Computed values

DFT-PBE run on WMoO6, nanosheet, isotropic in-plane strain of +3% (remark: doubtful) finished: strain energy = 26.92 meV atom⁻¹
PET-OMat-S (machine-learned potential) run on tetragonal Mn3Co2Ni (space group P4/mmm), under biaxial strain of +1.6% in the (001) plane finished: strain energy = 4.363 meV atom⁻¹, ⟨σ∥⟩ (tension positive) = 3.706 GPa
r²SCAN+D3(BJ)-ATM+SOC run on Li2ZrTeO6 (space group R3), -0.8% biaxial strain in the (0001) plane finished: strain energy = 1.009 meV atom⁻¹, ⟨σ∥⟩ (tension positive) = -1.918 GPa
PET-OMat-S (machine-learned potential) run on Pb6S3SeTe2 (space group P2/m), +3% biaxial strain in the (001) plane, other dimensions held finished: strain energy = 16.10 meV atom⁻¹, ⟨σ∥⟩ (tension positive) = 2.614 GPa
DFT-PBEsol run on monoclinic Cu2InGaO4 (space group C2/m), ε_[001] = +2%, uniaxial finished: strain energy = 2.345 meV atom⁻¹, uniaxial stress σ (positive in tension) = 3.243 GPa
DFT-PBE run on rhombohedral gallium(III) sulfide (space group R-3c), under biaxial strain of +2.4% in the (0001) plane finished: strain energy = 11.18 meV atom⁻¹, ⟨σ∥⟩ (tension positive) = 4.014 GPa
CHGNet 0.3.0 (machine-learned potential) run on orthorhombic Ag2Co2AlGaO6 (space group Pmm2), under biaxial strain of +1.2% in the (001) plane (remark: not the ground state; doubtful: it relaxed to a cell whose proportions differ from the given one's by over 8%) finished: strain energy = 1.960 meV atom⁻¹, ⟨σ∥⟩ (tension positive) = 2.041 GPa
PET-OMat-S (machine-learned potential) run on Hf4PtS8TeSe, nanosheet, isotropic in-plane strain of +1.5% finished: strain energy = 3.708 meV atom⁻¹, average in-plane stress (tensile positive) = 1.019 N/m
DFT (r2SCAN) run on stannite Cu2CdSnSe4 (space group I-42m), +3% uniaxial strain along [110] finished: strain energy = 4.189 meV atom⁻¹, uniaxial stress σ (positive in tension) = 1.858 GPa
MACE-MPA-0 (machine-learned potential) run on LaPb2TaO6 (space group C2/m), +3% biaxial strain in the (001) plane finished: strain energy = 10.50 meV atom⁻¹, ⟨σ∥⟩ (tension positive) = 3.405 GPa
PET-MAD-S 1.6 (machine-learned potential) run on wurtzite boron nitride, under biaxial strain of +1.5% in the (0001) plane finished: strain energy = 8.237 meV atom⁻¹, ⟨σ∥⟩ (tension positive) = 14.46 GPa
GFN1-xTB (tight binding) run on tetragonal Ga5PAs4 (space group I-4), under biaxial strain of +1.5% in the (001) plane finished: strain energy = 2.775 meV atom⁻¹, ⟨σ∥⟩ (tension positive) = 1.238 GPa